Computed values

Q: What does r²SCAN give for silicon-substituted tetragonal HfO2 (P42/nmc) with a cation doping level of 12.5% and sequential dopant filling of adjacent cation layers parallel to (100) of the ferroelectric phase (stress-free, Hf28Si4O64 cell) (remark: the same calculation in r2SCAN+rVV10 missed its lab check; the tetragonal cell is distorted, and is tetragonal only on average)?
A: The mean static k value at fixed strain is 28.8, the smallest principal static relative permittivity, strain-clamped is 17.9, the intermediate principal value of the clamped static dielectric tensor is 33.9 and the largest eigenvalue of the static dielectric tensor at fixed strain is 34.5.

Task: estimate the LDA result for anatase TiO2 co-doped with 1 Al on Ti and 1 Cl on O sites per 16 formula units (lowest arrangement found, stress-free, space group P1, the ideal anatase cell's axes a ≤ b) (remark: the same calculation in PBEsol on the r2SCAN+rVV10 structure missed its lab check).
Answer: a-axis high-frequency permittivity ε∞ 6.69, high-frequency relative permittivity ε∞ in the b direction 6.57 and optical permittivity ε∞ along c 6.11

Task: estimate the harmonic transition-state theory on optB88-vdW//rev-vdW-DF2 result for the dissociation of SiHOCH(CH2N(CH3)2)(CH3)* into SiOCH(CH2N(CH3)2)(CH3)* and H* on Ni/Si-terminated NiSi(111) (remark: the same calculation in rev-vdW-DF2 missed its lab check on barriers; the surface itself rearranges; the saddle has no imaginary mode on a rigid slab).
Answer: base-10 logarithm of the forward reaction rate constant in s⁻¹ at 200 °C 11.0, base-10 logarithm of the forward reaction rate constant in s⁻¹ at 300 °C 11.3 and base-10 logarithm of the forward reaction rate constant in s⁻¹ at 400 °C 11.5

Task: estimate the LAK on r²SCAN geometries result for a Zn atom (bonded to 4 O at 1.91 to 2.15 Å) in a-In–Ga–Zn–O with cation ratio In:Ga:Zn = 3:1:2 (defect-free, quenched sample 6) (remark: such values missed their lab check; a learned potential made the glass).
Answer: zinc-67 quadrupolar coupling C_Q -24.6 MHz

Q: What does LDA give for a parallel bilayer of BN in Ab Ab stacking (at -4% biaxial strain, sites lettered from the bottom, anions in capitals) (remark: not checked against measurements)?
A: The energy relative to Ab Bc stacking is 22.62 meV per unit cell and the vertical separation between the closest atomic planes of neighboring layers is 3.536 Å.

Task: estimate the HSE06 result for a tantalum interstitial defect (Ta_i) in 4H-silicon carbide (net spin 0 μB at charge +3 and 1 μB at charge +2) (remark: such energies were too low in their lab check).
Answer: vertical photoluminescence energy for electron capture at charge +3 1.58 eV, vertical photoionisation energy for electron release from charge state +2 2.45 eV, photon energy of vertical emission on hole capture at charge +2, if radiative 0.69 eV and vertical photoionisation energy for hole release from charge state +3 1.56 eV

Task: estimate the rev-vdW-DF2//r²SCAN+rVV10 result for the etch step *WBr3 + *Br → WBr4(g) (the W is an adatom, and takes Br from the terrace) on W(110) bearing 3.5 terrace Br per nm² (1.13 nm² cell) (remark: not checked against measurements; its electronic state is in doubt; the initial surface has a lower form).
Answer: E(adsorbed product, lowest form found) − E(reactant state) 0.40 eV

Task: estimate the transition-state theory on optB88-vdW//r²SCAN+rVV10 result for bis(tert-butylimido)bis(dimethylamido)molybdenum adsorbed on a full inhibitor layer of butylphosphonic acid (bound by BuPO3H2 → PC4H10O3* + ½ H2; 5.9 per nm²) on Mo (110), bare (1.54 nm² cell, gas at 10 Pa) (remark: not checked against measurements; with estimated vibrations).
Answer: log10 θ_mol,eq (fractional, non-reactive) at 250 °C -8.7